Simulation summary

Within r2SCAN meta-GGA, the (010) facet of Pt2Mo-type Ni₂V (3.6 Å thick layer) is found to have a DOS within ~0.2 eV of E_F of 1.044 states/eV per atom, a spin polarization around the Fermi energy of -0.24 % and a maximum local spin moment of 1.567 μ_B.
Within RPBE, the (110) facet of white tin (Sn) (10.3 Å thick layer) is found to have a DOS within ~0.2 eV of E_F of 0.526 states/eV per atom.
Al₄Ti [C2/m] was studied in GGA-PBEsol, where its DOS within ~0.2 eV of E_F equals 0.499 states/eV per atom.
Within GGA-PBE, cubic H₃La (remark: doubtful) is found to have a DOS within ~0.2 eV of E_F of 0.023 states/eV per atom.
Within revPBE, the (111) facet of Fe₃Ge [Pm3̄m] (6.2 Å thick layer) (remark: doubtful) is found to have a DOS within ~0.2 eV of E_F of 0.605 states/eV per atom and a spin polarization around the Fermi energy of -38.21 %.
Within GGA-PBEsol, the (100) facet of rutile MoO₂ [P4₂/mnm] (11.7 Å thick layer) is found to have a DOS within ~0.2 eV of E_F of 0.541 states/eV per atom, a spin polarization around the Fermi energy of 1.80 % and a maximum local spin moment of 1.712 μ_B.
Within r2SCAN meta-GGA, CoMnV₂ [P4/mmm] (remark: doubtful) is found to have a DOS within ~0.2 eV of E_F of 0.547 states/eV per atom, a ⟨v_F⟩ of 3.029 10⁵ m/s, a spin polarization around the Fermi energy of 57.09 % and a maximum local spin moment of 1.379 μ_B.
The (112̄0) facet of CHfNZr [P3m1] (9.6 Å thick layer) was studied in GGA-PBE, where its DOS within ~0.2 eV of E_F equals 0.445 states/eV per atom.
A (112̄0) thin film of C₂WZr (≈9-Å-thick layer with the outermost W substituted by Ti, indices in the ordered crystal's lattice basis) was studied in GGA-PBEsol, where its DOS within ~0.2 eV of E_F equals 0.380 states/eV per atom, its spin polarization around the Fermi energy equals 11.39 % and its maximum local spin moment equals 0.035 μ_B.
Within GGA-PBEsol, a (0001) film of Ti (about 12 Å thick, with Ta for the outermost Ti) is found to have a DOS within ~0.2 eV of E_F of 1.629 states/eV per atom.
C₂NbTa [P6̄m2] was studied in GGA-PBE, where its DOS within ~0.2 eV of E_F equals 0.840 states/eV per atom, its ⟨v_F⟩ equals 3.278 10⁵ m/s, its shear modulus (VRH average) equals 118.7 GPa, its isotropic Young's modulus in the Voigt–Reuss–Hill (VRH) scheme equals 312.0 GPa, its c11 equals 481.9 GPa and its c12 equals 172.3 GPa.
The (100) facet of CHf₂Si [Pmn2₁] (6.4 Å thick layer) was studied in GGA-PBE, where its DOS within ~0.2 eV of E_F equals 0.373 states/eV per atom.